DFT (r2SCAN) run on Ti4GeSi3 [P21/m], (011) surface finished: surface energy = 1.88 J/m2
DFT (r2SCAN) run on NbFeSi2 [No. 55], (1 2 1)-oriented surface finished: surface energy = 2.10 J/m2
DFT (r2SCAN) run on NbAs [No. 187], (11-21)-oriented surface finished: surface energy = 2.09 J/m2
DFT (r2SCAN) run on Li4Cu6Mg2As4S13 [No. 121], (1 1 2)-oriented surface (remark: may be polar) finished: surface energy = 0.57 J/m2